r²SCAN run on ScThAsTe2 (space group Cmcm), (130) surface (remark: on (130), nearest to As and Th) finished: barrier to splitting gaseous H2 in r2SCAN = 0.61 eV, barrier to splitting adsorbed H2 in r2SCAN = 0.79 eV, transition-state energy for splitting H2 in r2SCAN = 0.61 eV, energy of H2's fragments side by side in r2SCAN = 0.61 eV
r²SCAN run on Fe2AlSi3 (space group P4/nmm, no. 129), (201)-oriented surface (remark: on (201), nearest to Fe) finished: barrier to splitting gaseous H2 in r2SCAN = 0.07 eV, barrier to splitting adsorbed H2 in r2SCAN = 0.00 eV, transition-state energy for splitting H2 in r2SCAN = -0.69 eV, energy of H2's fragments side by side in r2SCAN = -1.06 eV
r²SCAN run on ThAl2Si2 (space group P-3m1, no. 164), (0001)-oriented surface finished: barrier to splitting gaseous H2 in r2SCAN = 0.95 eV, transition-state energy for splitting H2 in r2SCAN = 0.95 eV, energy of H2's fragments side by side in r2SCAN = 0.22 eV
r²SCAN run on Er3Cu4Ge4 (space group Immm, no. 71), (011)-oriented surface (remark: on (011), nearest to Er and Ge) finished: barrier to splitting gaseous H2 in r2SCAN = 0.25 eV, barrier to splitting adsorbed H2 in r2SCAN = 0.50 eV, transition-state energy for splitting H2 in r2SCAN = 0.25 eV
r²SCAN run on Ti4Ni4Si7 (space group I4/mmm), (100) surface (remark: on (100), with the saddle 0.25 eV below the gas) finished: barrier to splitting gaseous H2 in r2SCAN = 0.00 eV
r²SCAN run on Cu6GaAl (space group Fm-3m, no. 225), (111)-oriented surface (remark: on the Cu3Al side of (111), nearest to Cu) finished: barrier to splitting gaseous H2 in r2SCAN = 0.61 eV, transition-state energy for splitting H2 in r2SCAN = 0.61 eV
r²SCAN run on Ni2Al2Si (space group P3m1, no. 156), (11-20)-oriented surface (remark: on (11−20), nearest to Ni) finished: barrier to splitting gaseous H2 in r2SCAN = 0.09 eV, barrier to splitting adsorbed H2 in r2SCAN = 0.01 eV, energy of H2's fragments side by side in r2SCAN = -0.74 eV
r²SCAN run on In3Zr4N3 (space group R-3m, no. 166), (0001)-oriented surface finished: barrier to splitting gaseous H2 in r2SCAN = 0.81 eV, transition-state energy for splitting H2 in r2SCAN = 0.81 eV, energy of H2's fragments side by side in r2SCAN = 0.02 eV
r²SCAN run on TiNbSi3Sb (space group Cmcm), (010) surface (remark: on (010), nearest to Sb) finished: barrier to splitting gaseous H2 in r2SCAN = 1.12 eV, transition-state energy for splitting H2 in r2SCAN = 1.12 eV, energy of H2's fragments side by side in r2SCAN = 0.33 eV
r²SCAN run on ScZrN2 (space group R-3m, no. 166), (10-14)-oriented surface finished: barrier to splitting gaseous H2 in r2SCAN = 0.56 eV, barrier to splitting adsorbed H2 in r2SCAN = 0.66 eV, transition-state energy for splitting H2 in r2SCAN = 0.56 eV, adsorption energy of whole H2 in r2SCAN = -0.10 eV, energy of H2's fragments side by side in r2SCAN = 0.35 eV
the study of a molecule's splitting in DFT (r2SCAN, on a path from the gas that only a learned potential relaxed) run on Rh3InC (space group Pm-3m, no. 221), (100)-oriented surface (remark: on the RhIn side of (100)) finished: barrier to splitting gaseous H2 in r2SCAN = 0.00 eV
r²SCAN run on ThAl2Si (space group P-3m1, no. 164), (0001)-oriented surface finished: barrier to splitting gaseous H2 in r2SCAN = 0.84 eV, transition-state energy for splitting H2 in r2SCAN = 0.84 eV, energy of H2's fragments side by side in r2SCAN = 0.05 eV
r²SCAN run on Mg2Ni2Si (space group Immm, no. 71), (001)-oriented surface finished: barrier to splitting gaseous H2 in r2SCAN = 0.71 eV, transition-state energy for splitting H2 in r2SCAN = 0.71 eV, energy of H2's fragments side by side in r2SCAN = -0.33 eV
r²SCAN run on Pd3Ag2S (space group P4132), (211) surface (remark: on (211), with the saddle 0.47 eV below the gas) finished: barrier to splitting gaseous H2 in r2SCAN = 0.00 eV
r²SCAN run on Ti4N5 (space group I4/m, no. 87), (001)-oriented surface (remark: on (001), nearest to N and Ti) finished: barrier to splitting gaseous H2 in r2SCAN = 0.50 eV, barrier to splitting adsorbed H2 in r2SCAN = 0.59 eV, transition-state energy for splitting H2 in r2SCAN = 0.50 eV, energy of H2's fragments side by side in r2SCAN = 0.15 eV
r²SCAN run on VP2 (space group C2/m, no. 12), (20-1)-oriented surface finished: barrier to splitting gaseous H2 in r2SCAN = 0.50 eV, energy of H2's fragments side by side in r2SCAN = -0.75 eV, transition-state energy for splitting H2 in r2SCAN = 0.50 eV
r²SCAN run on Sm3Cu4Ge4 (space group Immm, no. 71), (011)-oriented surface (remark: on (011), nearest to Ge and Sm) finished: barrier to splitting gaseous H2 in r2SCAN = 0.21 eV, barrier to splitting adsorbed H2 in r2SCAN = 0.42 eV, transition-state energy for splitting H2 in r2SCAN = 0.21 eV, energy of H2's fragments side by side in r2SCAN = 0.06 eV
r²SCAN run on AcPdSi3 (space group I4mm, no. 107), (100)-oriented surface finished: barrier to splitting gaseous H2 in r2SCAN = 0.50 eV, barrier to splitting adsorbed H2 in r2SCAN = 0.62 eV, transition-state energy for splitting H2 in r2SCAN = 0.50 eV, adsorption energy of whole H2 in r2SCAN = -0.12 eV, energy of H2's fragments side by side in r2SCAN = -0.14 eV
r²SCAN run on Ti2AlSi3 (space group Amm2, no. 38), (001)-oriented surface (remark: on the first side of (001), nearest to Ti) finished: barrier to splitting gaseous H2 in r2SCAN = 0.50 eV, barrier to splitting adsorbed H2 in r2SCAN = 0.80 eV, transition-state energy for splitting H2 in r2SCAN = 0.50 eV
r²SCAN run on Mn3SnC (space group Pm-3m, no. 221), (100)-oriented surface (remark: on the Mn2C side of (100), nearest to Mn) finished: barrier to splitting gaseous H2 in r2SCAN = 0.41 eV, transition-state energy for splitting H2 in r2SCAN = 0.41 eV, energy of H2's fragments side by side in r2SCAN = -0.37 eV
r²SCAN run on Ti4Ge2N3 (space group P-3m1, no. 164), (0001)-oriented surface (remark: on (0001), nearest to Ge) finished: barrier to splitting gaseous H2 in r2SCAN = 0.35 eV, transition-state energy for splitting H2 in r2SCAN = 0.35 eV, energy of H2's fragments side by side in r2SCAN = -0.56 eV